DFT results

Task: estimate the r²SCAN result for Mg2HF3 in Amm2.
Answer: electrons per atom (filled shells, H 1s) 1.7, band centre from the valence band top (filled shells, H 1s) -0.77 eV, electrons per atom (filled shells, F 2p) 5.9 and band centre from the valence band top (filled shells, F 2p) -3.92 eV